DFT results

MgCuAuGa (space group F-43m) / r²SCAN / bulk elastic modulus 106 GPa
SrRh2Ga (space group R-3m) / r²SCAN / bulk elastic modulus 111 GPa